crystal	space group	case	theory	remark	result
MnNiCl2Br2	#12	nanosheet, number of layers: 1	rVV10	-	mean distance to the nearest neighbour 2.518 Å; height between the outermost atoms 3.164 Å; lattice constant a 3.677 Å; lattice constant b 6.365 Å
B2 ruthenium aluminide	-	(110) surface, 4.2 Å thin film	DFT-PBE	-	mean distance to the nearest neighbour 2.576 Å; distance between the film's outermost nuclei 2.103 Å; shortest distance between two atoms 2.576 Å
HfTiC	R3m	(11-20) surface, 4.7 Å film	DFT-PBEsol	-	mean distance to the nearest neighbour 2.079 Å; distance between the film's outermost nuclei 3.150 Å; shortest distance between two atoms 2.007 Å
ordered SnS0.5Te0.5	#8	(010) surface, 4.3 Å thin film	DFT-PBEsol	-	mean distance to the nearest neighbour 2.698 Å; distance between the film's outermost nuclei 2.104 Å; shortest distance between two atoms 2.610 Å
Cu5Al	#10	(001) surface, 19.0 Å thin film	DFT-PBE	-	mean distance to the nearest neighbour 2.566 Å; distance between the film's outermost nuclei 16.89 Å; shortest distance between two atoms 2.557 Å
NbW2Mo3	#38	(010) surface, 9.0 Å thin film	DFT-PBE	-	mean distance to the nearest neighbour 2.695 Å; distance between the film's outermost nuclei 6.860 Å; shortest distance between two atoms 2.643 Å
GaAlNAs	#160	(11-20) surface, 3.5 Å thin film	DFT-PBEsol	-	mean distance to the nearest neighbour 1.968 Å; distance between the film's outermost nuclei 2.863 Å; shortest distance between two atoms 1.801 Å
BiSbS3	#160	nanosheet, number of layers: 1	PBE+D3(BJ)	-	mean distance to the nearest neighbour 2.736 Å; height between the outermost atoms 6.577 Å; lattice constant a 3.938 Å
In3As2Sb	#156	(11-20) surface, 6.6 Å thin film	DFT-PBEsol	-	mean distance to the nearest neighbour 2.665 Å; distance between the film's outermost nuclei 5.237 Å; shortest distance between two atoms 2.618 Å
AuCuSn2	#164	(11-20) surface, 8.5 Å thin film	DFT-PBEsol	-	mean distance to the nearest neighbour 2.652 Å; distance between the film's outermost nuclei 6.394 Å; shortest distance between two atoms 2.618 Å
PtSeTe	#156	(11-20) surface, 7.8 Å thin film	DFT-PBEsol	-	mean distance to the nearest neighbour 2.509 Å; distance between the film's outermost nuclei 5.960 Å; shortest distance between two atoms 2.418 Å
monoclinic InGaO3	C2/m	(100) surface, 6.3 Å film	DFT-PBEsol	-	mean distance to the nearest neighbour 1.914 Å; distance between the film's outermost nuclei 4.288 Å; shortest distance between two atoms 1.852 Å
MnFeNi	#156	(11-20) surface, 6.1 Å thin film	DFT-PBEsol	doubtful	mean distance to the nearest neighbour 2.287 Å; distance between the film's outermost nuclei 4.724 Å; shortest distance between two atoms 2.238 Å
ordered Sn0.5Ge0.5O2	#65	(100) surface, 6.5 Å thin film	DFT-PBE	-	mean distance to the nearest neighbour 1.911 Å; distance between the film's outermost nuclei 6.365 Å; shortest distance between two atoms 1.795 Å
HfNb3Ti2C6	#12	(100) surface, 19.9 Å thin film	DFT-PBEsol	-	mean distance to the nearest neighbour 2.155 Å; distance between the film's outermost nuclei 17.83 Å; shortest distance between two atoms 2.063 Å
Pb6SeTe5	#164	(10-10) surface, 7.8 Å thin film	DFT-r2SCAN	-	mean distance to the nearest neighbour 3.009 Å; distance between the film's outermost nuclei 7.122 Å; shortest distance between two atoms 2.848 Å
zirconia (ZrO2)	#137	(100) surface, 3.6 Å thin film	DFT-PBE	-	mean distance to the nearest neighbour 1.995 Å; distance between the film's outermost nuclei 1.892 Å; shortest distance between two atoms 1.995 Å
In2GaSb2Bi	#44	(010) surface, 4.6 Å thin film	DFT-PBEsol	-	mean distance to the nearest neighbour 2.737 Å; distance between the film's outermost nuclei 3.924 Å; shortest distance between two atoms 2.698 Å
La2Sb	#139	(100) surface, 9.3 Å thin film	DFT-PBE	-	mean distance to the nearest neighbour 3.268 Å; distance between the film's outermost nuclei 7.525 Å; shortest distance between two atoms 3.196 Å
InGaPAs	#8	(010) surface, 6.1 Å thin film	DFT-PBEsol	-	mean distance to the nearest neighbour 2.429 Å; distance between the film's outermost nuclei 4.749 Å; shortest distance between two atoms 2.320 Å
Fe3Co	#65	(010) surface, 7.9 Å thin film	DFT-PBEsol	-	mean distance to the nearest neighbour 2.386 Å; distance between the film's outermost nuclei 5.986 Å; shortest distance between two atoms 2.335 Å
La3Mg	#221	(111) surface, 14.5 Å thin film	DFT-PBEsol	-	mean distance to the nearest neighbour 3.462 Å; distance between the film's outermost nuclei 11.58 Å; shortest distance between two atoms 3.435 Å
Sr2PdO3	#71	(010) surface, 7.9 Å thin film	DFT-r2SCAN	-	mean distance to the nearest neighbour 2.169 Å; distance between the film's outermost nuclei 6.324 Å; shortest distance between two atoms 1.973 Å
CsCl-type MgRh	Pm-3m	(110) surface, 10.9 Å film	DFT-PBEsol	-	mean distance to the nearest neighbour 2.639 Å; distance between the film's outermost nuclei 8.917 Å; shortest distance between two atoms 2.596 Å